Calculated properties

Task: estimate the DD-r²SCAN result for a pair made of W incorporated on the Hf sublattice and Lu incorporated on the Hf sublattice in baddeleyite-type HfO2 (global-minimum configuration found for each charge state) (remark: the supercell may bias an open shell's anisotropy; not checked against measurements).
Answer: formation energy sensitivity to equibiaxial tensile strain in the (001) plane for the defect with charge 0, ∂E_form/∂ε 3 meV/% and ∂E_form/∂ε for [100] uniaxial loading with free lateral relaxation, tensile strain positive, charge 0 -3 meV/%

Q: What does DFT-HSE06 give for Cl on O's site next to interstitial O in α-Al2O3 (R-3c) (charge 0, spin 1/2, about C1 symmetry, nucleus: O with 3 Al at 1.81 to 1.98 Å and 1 O at 1.86 Å, part of the defect, 1.86 Å from the atom with the most spin) (remark: this charge is never the stable one)?
A: The smallest-magnitude principal value of the ¹⁷O hyperfine tensor is 11.8 MHz, the intermediate-magnitude principal value of the ¹⁷O hyperfine tensor is 12.5 MHz, the principal component of A(¹⁷O) with the largest absolute value is -233 MHz and the core correction A1c to the ¹⁷O Fermi-contact hyperfine coupling is 69.1 MHz.

Q: What does DFT-HSE06 give for As incorporated on the Te sublattice in CdTe (total spin moment of 1 μB in the 0 charge state and 0 μB in the -1 charge state) (remark: one charge is never the lowest (negative U); such barriers missed their lab check, and real ones can be far lower)?
A: The classical barrier to electron trapping by the defect in charge state 0, from configuration-coordinate curves is 0.65 eV.

Task: estimate the r²SCAN+rVV10 result for atomic N adsorbed on bare diamond(100), with symmetric dimers (2×1) (coverage 0.99 per nm²) (remark: this method missed its lab check).
Answer: E_slab+ads − E_slab − E_ads,free -3.90 eV and adsorption energy with respect to 1/2 N2(g) 0.89 eV

Task: estimate the DD-PBE0 on r²SCAN geometries result for interstitial Ni in amorphous TiO2 (q = +2, midgap Fermi level, mean over the most stable site in each supercell) (remark: not checked against measurements; a learned potential made the glass).
Answer: E_sol vs. isolated Ni atom -5.65 eV

Task: estimate the DFT-HSE06 result for La incorporated on the Zr sublattice in ZrSiO4 (I41/amd) (charge 0, spin 1/2, about C1 symmetry, nucleus: O with 1 Si at 1.59 Å, 1 Zr at 2.13 Å and 1 La at 2.46 Å, 2.43 Å from the atom with the most spin) (remark: the defect's images may have set the spin's place).
Answer: ¹⁷O Fermi contact term -5.04 MHz, electron–nuclear dipolar coupling constant T for ¹⁷O (A∥ = A_iso + 2T) -15.4 MHz, eQV_zz/h at the ¹⁷O nucleus 3.50 MHz, electric field gradient asymmetry parameter 0.58, N↑ − N↓ in the atom's Voronoi cell 0.085 electrons and Ns↑ − Ns↓ in the atom's PAW sphere 0.001 electrons

Q: What does ωB97M-V/SMD//B3LYP-D4 with no outer waters give for aqueous-phase [Ni(C6H5N3)2(H2O)4]2+ (octahedral, triplet, ligand bound by 2 ring N, protonated at ring N ×2; ligand, in any protonation state: benzotriazole)?
A: The Ni–N(ring) Wiberg bond index is 0.22 and the Wiberg bond index for Ni–O(aqua) is 0.15.

Task: estimate the G0W0@ωB97X-D3(BJ)//ωB97X-D3(BJ) result for gaseous CoEt(CO)4 (name: tetracarbonyl(ethyl)cobalt) (remark: not checked against measurements).
Answer: ionisation energy of occupied level 13, counted from the highest, degenerate levels grouped 17.0 eV, ionisation energy of occupied level 14, counted from the highest, degenerate levels grouped 19.0 eV, ionisation energy of occupied level 15, counted from the highest, degenerate levels grouped 19.6 eV, ionisation energy of occupied level 16, counted from the highest, degenerate levels grouped 20.2 eV, ionisation energy of occupied level 17, counted from the highest, degenerate levels grouped 23.9 eV and ionisation energy of occupied level 18, counted from the highest, degenerate levels grouped 35.1 eV

Q: What does rev-vdW-DF2 give for AlH(CH3)2 adsorbed on Al-terminated RuAl(100) precovered with 2.5 (EtCp) per nm² (1.61 nm² cell) (remark: the layer rearranges into a higher form than its reference, and a lower one may exist; the search may have missed a lower arrangement of the layer)?
A: The minimum Al-Al bond length between adsorbate and surface is 2.60 Å, the minimum bond length from adsorbed-species aluminum to surface ruthenium is 2.63 Å, the minimum bond length from adsorbed-species carbon to surface aluminum is 2.36 Å, the minimum bond length from adsorbed-species hydrogen to surface aluminum is 1.74 Å, the largest Al-C bond length inside the adsorbate is 2.11 Å and the Al–H bond distance in the adsorbate is 1.75 Å.

Task: estimate the rev-vdW-DF2 result for the surface reaction CH3* → CH2* + H* over η2-CuAl(001) (Al/Cu termination, b < c < a setting) (remark: not checked against measurements).
Answer: reaction energy for separately adsorbed reactants and products 0.47 eV

Q: What does PBE0-D3(BJ)//ωB97X-D3(BJ) give for the gas-phase protolysis Ti(N(CH3)2)3Cp + N2H4 → Ti(N(CH3)2)3(NH2NH) + CpH (remark: the same calculation in ωB97M-V missed its lab check on activation energies; part of the path wasn't followed, so the barrier may be higher)?
A: The enthalpy of activation at 298 K (singlet pathway, from separated reactants) is 62.9 kJ mol⁻¹.

Q: What does DFT-HSE06 give for V_O near the HfO2/GaN(0001) interface (interface 2 between GaN (N face, (000-1)) and amorphous HfO2, 3.9 Å into the HfO2, 4 Hf nearest neighbours) (remark: one site in one model; one charge is only metastable; the defect moves or rebonds away from this site; a lower structure may be missing; this method missed its lab check; includes rebonding)?
A: The mass-weighted structural difference between the equilibrium geometries in charge states +2 and 0 is 12.9 amu^½ Å.

Task: estimate the transition-state theory with Eckart tunneling on r²SCAN-D4//ωB97X-D3(BJ) result for the gas-phase protolytic ligand exchange SiH(CH3)2(N(CH3)2) + H2 → SiH2(CH3)(N(CH3)2) + CH4 (remark: the same calculation in ωB97M-V missed its lab check on rates).
Answer: log10 of the high-pressure-limit rate constant (cm³ molecule⁻¹ s⁻¹) at 100 °C -47.4, log10 of the high-pressure-limit rate constant (cm³ molecule⁻¹ s⁻¹) at 200 °C -40.3, log10 of the high-pressure-limit rate constant (cm³ molecule⁻¹ s⁻¹) at 300 °C -35.5 and log10 of the high-pressure-limit rate constant (cm³ molecule⁻¹ s⁻¹) at 400 °C -32.1

Task: estimate the HSE06 on r²SCAN geometries result for an O atom (bonded to 2 In and 2 Zn; 3.58 Å from the defect) at an O vacancy holding two H (charge 0; as two H on metals; the missing O was bonded to 1 In and 3 Zn; nearest metals Zn at 1.8 Å, In at 1.8 Å, Zn at 2.2 Å, Zn at 2.7 Å and In at 3.2 Å) in amorphous In-Zn-O with In:Zn = 1:2 (remark: such values missed their lab check; a learned potential made the glass).
Answer: nuclear quadrupole coupling constant C_Q of ¹⁷O -3.33 MHz

Q: What does DD-r²SCAN give for a pair made of S incorporated on the O sublattice and S incorporated on the O sublattice in beta-Ga2O3 (global-minimum configuration found for each charge state) (remark: not checked against measurements)?
A: The lowest principal value of the defect elastic dipole, q = +2, Fermi energy at the valence-band maximum (expansion positive) is 13.2 eV, the middle eigenvalue of the elastic dipole tensor, charge state +2, EF at the valence band maximum (positive for lattice expansion) is 25.7 eV and the P_max(q = +2, EF = E_VBM), largest eigenvalue of the elastic dipole tensor (positive = expansion) is 36.7 eV.

Q: What does DFT-r2SCAN give for F at the coincidence interface of Cu(111) with Si-terminated 3C-SiC(111) (one solute atom per 0.72 nm², matched at 13:9 surface cells, rotated by 13.9°, SiC strained by -1.4% and -1.4%) (remark: this method missed its lab check; an idealized interface, with no sites tried inside the SiC; the conductor would break within itself first; includes a transfer of charge that parted faces wouldn't have)?
A: The change in ideal work of separation per segregant atom, Rice-Wang thermodynamic model, segregant on the SiC fracture surface (negative if embrittling) is -2.59 eV and the change in work of separation per unit area, solute on the SiC fracture surface is -0.58 J/m².